Computed values

When TaCoAs in P-62m is calculated with r²SCAN, the color coordinate L* is 76, the CIELAB a* is 0.00, the b* coordinate in CIELAB colour space is 0.00 and the metric chroma C*ab is 0.00.

We ran r²SCAN on Au2Zn in Immm and found that its color coordinate L* is 91, its CIELAB a* is -1, its b* coordinate in CIELAB colour space is 12 and its metric chroma C*ab is 12.

We ran r²SCAN+rVV10 on CoNbTe2 in P2_1/c and found that its color coordinate L* is 72, its CIELAB a* is -2, its b* coordinate in CIELAB colour space is 0.00 and its metric chroma C*ab is 2.

We ran r²SCAN on LaPd6Al12 in R-3m and found that its color coordinate L* is 81, its CIELAB a* is -1, its b* coordinate in CIELAB colour space is -1 and its metric chroma C*ab is 1.

When Tl2Ra3O6 in I4/mmm is calculated with r²SCAN, the color coordinate L* is 48, the CIELAB a* is 1, the b* coordinate in CIELAB colour space is 4 and the metric chroma C*ab is 4.

When Ca6Ag5Al in Immm is calculated with r²SCAN, the color coordinate L* is 78, the CIELAB a* is 2, the b* coordinate in CIELAB colour space is 9 and the metric chroma C*ab is 9.

When Mg2Pt3Zn4 in C2/m is calculated with r²SCAN, the color coordinate L* is 81, the CIELAB a* is -1, the b* coordinate in CIELAB colour space is 9 and the metric chroma C*ab is 9.

When Ba8RhPd2Pt in Cmmm is calculated with r²SCAN, the color coordinate L* is 69, the CIELAB a* is 7, the b* coordinate in CIELAB colour space is 5 and the metric chroma C*ab is 9.

We ran r²SCAN on BaPd12Si6 in R-3m and found that its color coordinate L* is 76, its CIELAB a* is -6, its b* coordinate in CIELAB colour space is 7 and its metric chroma C*ab is 9.

When Sc2Pd3Zn in P-3m1 is calculated with r²SCAN, the color coordinate L* is 70, the CIELAB a* is 9, the b* coordinate in CIELAB colour space is 14 and the metric chroma C*ab is 16.

We ran r²SCAN on Y2NbRu5Si2 in P4/mbm and found that its color coordinate L* is 78, its CIELAB a* is -3, its b* coordinate in CIELAB colour space is 1 and its metric chroma C*ab is 3.

When Sc3Ru3SiAs2 in P-62m is calculated with r²SCAN, the color coordinate L* is 75, the CIELAB a* is 2, the b* coordinate in CIELAB colour space is 1 and the metric chroma C*ab is 2.

We ran r²SCAN on BaMgAg2Zn in Imm2 and found that its color coordinate L* is 86, its CIELAB a* is -3, its b* coordinate in CIELAB colour space is 6 and its metric chroma C*ab is 7.

When SrAg2InS4 in I-42m is calculated with r²SCAN, the color coordinate L* is 54, the CIELAB a* is -2, the b* coordinate in CIELAB colour space is -7 and the metric chroma C*ab is 7.

We ran r²SCAN on BaScZn2 in P4/mmm and found that its color coordinate L* is 80, its CIELAB a* is -6, its b* coordinate in CIELAB colour space is 6 and its metric chroma C*ab is 9.

We ran r²SCAN on ZnGa4Al2 in P21/m and found that its color coordinate L* is 94, its CIELAB a* is 0.00, its b* coordinate in CIELAB colour space is 0.00 and its metric chroma C*ab is 0.00.